First-principles data

r²SCAN+rVV10 run on Lu-doped wurtzite AlN with Lu on 16.7% of cation sites, fully relaxed Al40Lu8N48 supercell, one special quasi-random structure finished: piezoelectrically stiffened longitudinal sound velocity along the c axis = 8.21 km s⁻¹
r²SCAN+rVV10 run on wurtzite GaN with 25% Ca and 25% Zr on the cation sublattice, fully relaxed Ga24Ca12Zr12N48 supercell, one special quasi-random structure (remark: not checked against measurements) finished: piezoelectrically stiffened longitudinal sound velocity along the c axis = 6.06 km s⁻¹
r²SCAN+rVV10 run on wurtzite Al0.67Sc0.33N with Gd on 16.7% of the cation sites, stress-free, one quasi-random Al24Sc16Gd8N48 cell finished: piezoelectrically stiffened longitudinal sound velocity along the c axis = 7.18 km s⁻¹
r²SCAN+rVV10 run on wurtzite Al0.75Sc0.25N with Zr on 6.25% of the cation sites and compensating vacancies on 2.08% of the cation sites, (0001) film at -2% biaxial strain, one quasi-random Al32Sc12Zr3N48 cell (remark: not checked against measurements) finished: piezoelectrically stiffened longitudinal sound velocity along the c axis = 8.92 km s⁻¹
r²SCAN+rVV10 run on cation-deficient wurtzite GaN with 2.08% of cation sites vacant to compensate Hf on 6.25% of cation sites, fully relaxed Ga44Hf3N48 supercell, one special quasi-random structure (remark: not checked against measurements) finished: piezoelectrically stiffened longitudinal sound velocity along the c axis = 7.49 km s⁻¹
PBEsol run on wurtzite GaN with 16.7% Ca and 16.7% Hf on the cation sublattice, (0001) film, biaxial strain ε = +2%, one quasi-random cation arrangement in a Ga32Ca8Hf8N48 cell (remark: not checked against measurements) finished: piezoelectrically stiffened longitudinal sound velocity along the c axis = 5.76 km s⁻¹
LDA run on Lu-doped wurtzite Al0.83Sc0.17N with Lu on 12.5% of cation sites, fully relaxed Al34Sc8Lu6N48 supercell, one special quasi-random structure finished: piezoelectrically stiffened longitudinal sound velocity along the c axis = 7.67 km s⁻¹
LDA run on In-doped wurtzite Al0.75Sc0.25N with In on 12.5% of cation sites, fully relaxed Al30Sc12In6N48 supercell, one special quasi-random structure finished: piezoelectrically stiffened longitudinal sound velocity along the c axis = 8.26 km s⁻¹
PBEsol run on wurtzite Al0.75Sc0.25N with Zn on 8.33% of the cation sites and O on 8.33% of the anion sites, stress-free, one quasi-random Al32Sc12Zn4N44O4 cell finished: piezoelectrically stiffened longitudinal sound velocity along the c axis = 8.55 km s⁻¹
r²SCAN+rVV10 run on Gd-doped wurtzite GaN with Gd on 16.7% of cation sites, (0001) film, biaxial strain ε = -2%, one quasi-random cation arrangement in a Ga40Gd8N48 cell (remark: not checked against measurements) finished: piezoelectrically stiffened longitudinal sound velocity along the c axis = 6.95 km s⁻¹
r2SCAN run on wurtzite AlN with Y on 33.3% of the cation sites, (0001) film at -1% biaxial strain, one quasi-random Al32Y16N48 cell (remark: not checked against measurements) finished: piezoelectrically stiffened longitudinal sound velocity along the c axis = 8.09 km s⁻¹
PBEsol run on wurtzite AlN with Ca on 8.33% of the cation sites and Hf on 8.33% of the cation sites, (0001) film at -3% biaxial strain, one quasi-random Al40Ca4Hf4N48 cell (remark: not checked against measurements) finished: piezoelectrically stiffened longitudinal sound velocity along the c axis = 9.16 km s⁻¹